DFT results

DFT (r2SCAN) run on AlRh2Mg in P4/mmm finished: formation energy per atom = -0.89 eV atom⁻¹
r²SCAN+rVV10 run on Na2Te2 in Pbam finished: formation energy per atom = -0.81 eV atom⁻¹; vs lab value: NaTe (phase not stated): formation enthalpy = -173.3 kJ/mol
vdW-DF3-opt2 run on Zr2PdS4 in Cm finished: formation energy per atom = -1.41 eV atom⁻¹
r²SCAN+rVV10 run on KSbAs in C2/m finished: formation energy per atom = -0.42 eV atom⁻¹